Computed values

PBE+D3(BJ) predicts that neutral Cu_i in HfZrN2I2 (No. 160) (24-atom supercell) has a largest shift of a host atom of 0.087 Å.
DFT (PBE) predicts that neutral F_i in AgAlSb4O12 (No. 10) (36-atom supercell) has a largest shift of a host atom of 0.779 Å.
DFT (PBE) gives neutral Zn_i in zincblende zinc monoxide (32-atom supercell) a largest shift of a host atom of 0.204 Å.
PBE+D3(BJ) gives neutral Cu_i in zirconium disulphide (ZrS2) (No. 164) (biaxial ε_∥ = -4.5% on (0001), 27 atoms/cell) a largest shift of a host atom of 0.119 Å.
DFT (r2SCAN) gives a neutral O interstitial in HfZrTa2O8 (Pm) (24-atom cell) a largest shift of a host atom of 0.268 Å.
DFT (PBE) gives neutral V_O (4-fold site) in M'-yttrium orthotantalate (24-atom supercell) a largest shift of a host atom of 0.098 Å.
DFT (r2SCAN) predicts that neutral Te_i in gold silver telluride (AuAgTe4) (No. 13) (24-atom supercell) has a largest shift of a host atom of 2.782 Å.
DFT (PBE) gives a neutral Ba interstitial in BaSrNb2O6 (Fm-3m) (30-atom cell) a largest shift of a host atom of 1.906 Å.
DFT (LDA) predicts that a neutral O interstitial in InAlN2 (I-42d) (32-atom cell) has a largest shift of a host atom of 0.620 Å.
DFT (PBE) gives a neutral O interstitial in W (Im-3m) (32-atom cell) a largest shift of a host atom of 0.189 Å.
DFT (r2SCAN) predicts that neutral H_i in molybdenum boride (Mo3B2) (No. 127) (30-atom supercell) has a largest shift of a host atom of 0.079 Å.
DFT (PBE) predicts that neutral Co_i in ruthenium cobalt nickel silicide (RuCoNi2Si8) (No. 123) (24-atom supercell) has a largest shift of a host atom of 0.092 Å.
DFT (PBE) predicts that neutral Sb_i in B3P2Sb (No. 156) (24-atom supercell) has a largest shift of a host atom of 1.939 Å.
DFT (r2SCAN) gives neutral H_i in magnesium zinc oxide (MgZn5O6) (No. 156) (36-atom supercell) a largest shift of a host atom of 0.708 Å.
DFT (PBE) predicts that neutral N_i in NbMo2CN2 (No. 156) (24-atom supercell) has a largest shift of a host atom of 0.517 Å.
PBE+D3(BJ) gives neutral Cu_i in Mg3H4Se5 (No. 164) (36-atom supercell) a largest shift of a host atom of 1.622 Å.
DFT (PBEsol) gives neutral V_O (site 4 of 4) in lanthanum yttrium niobium oxide (LaYNb2O8) (No. 5) (24-atom supercell) a largest shift of a host atom of 0.308 Å.
DFT (PBEsol) predicts that a neutral Te interstitial in CdMnTe2 (Cm) (32-atom cell) has a largest shift of a host atom of 0.538 Å.
DFT (r2SCAN) gives neutral Cu_i in yttrium scandium indium nitride (YSc5In2N8) (No. 160) (48-atom supercell) a largest shift of a host atom of 0.399 Å.
DFT (PBE) predicts that neutral P_i in Y2H6P3F3 (No. 150) (42-atom supercell) has a largest shift of a host atom of 1.903 Å.
DFT (PBEsol) gives neutral V_O (next to 1 Si) in Mg4GeSiO8 (No. 82) (28-atom supercell) a largest shift of a host atom of 0.160 Å.
DFT (PBEsol) gives neutral B_i in LaBN2 (No. 2) (24-atom supercell) a largest shift of a host atom of 0.284 Å.
DFT (PBE) gives neutral V_Si (site 1 of 6) in Si2CGe (No. 156) (36-atom supercell) a largest shift of a host atom of 0.490 Å.
DFT (PBE) gives neutral Cu_i in zinc silicon nitride (ZnSiN2) (No. 160) (28-atom supercell) a largest shift of a host atom of 0.225 Å.